Simulation summary

SiO2 (P6222) by SevenNet-0 (machine-learned potential) -> structural energy difference relative to the C2221 form 8.80 meV/atom